{"compound": "Al0.75Sc0.25N (wurtzite), Ga content 25% of cation sites", "system": "stress-free, one quasi-random Al24Sc12Ga12N48 cell, uniform polarization reversal through the layered hexagonal structure", "method": "LDA", "remark": "the same calculation in r2SCAN+rVV10 missed its lab check; real films switch at far lower fields", "intrinsic coercive field from max. dE/dP along the path, forward switching [MV/cm]": 18.6, "theoretical intrinsic coercivity from the steepest slope of the polarization-reversal path, backward [MV/cm]": 18.4}
{"compound": "amorphous SiO2 film surface with an areal OH density of 4.1/nm²", "system": "reaction [CH3O3S]* + Hf(NMe2)4 → NMe2* + [CH3O3S]Hf(NMe2)3 (Hf(NMe2)4 = tetrakis(dimethylamido)hafnium) at a full inhibitor layer of methanesulfonic acid (bound by MeSO3H + OH* → CH3SO3* + H2O; 3.4 per nm²), 1.45 nm² cell, gas at 10 Pa", "method": "transition-state theory on ωB97M-V//r²SCAN+rVV10", "remark": "not checked against measurements; one patch of a glass that a learned potential made; the separated products may be too high; the slab has a lower form; with estimated vibrations", "Arrhenius activation energy for desorption of the gaseous product at 250 °C [eV]": 0.97, "log10 of the desorption rate constant of the gaseous product in s⁻¹ at 250 °C": 11.8}
{"compound": "reaction CCHCHCHCO* + O* → CCHCCHCO* + OH* on the Co(0001) surface", "method": "rev-vdW-DF2", "transition-state C–H bond length for the bond being broken [Å]": 1.45, "transition-state H–O distance for the bond being formed [Å]": 1.28, "abs(ν_imag) at the TS, rigid slab [cm-1]": 1521, "net Bader charge on the adsorbate in the activated complex [e]": -2.09, "zero-point energy contribution to the forward activation barrier [eV]": -0.19}
{"compound": "cristobalite-like germanium(IV) selenide", "space_group": "#122", "system": "W substitutional on Ge", "method": "HSE06", "r_min(W–Se), charge state q = +2 [Å]": 2.32, "magnitude of the W displacement from its lattice site for defect charge +2 [Å]": 0.02, "r_min(W–Se), charge state q = +1 [Å]": 2.35, "magnitude of the W displacement from its lattice site for defect charge +1 [Å]": 0.01, "r_min(W–Se), charge state q = 0 [Å]": 2.35, "magnitude of the W displacement from its lattice site for defect charge 0 [Å]": 0.01}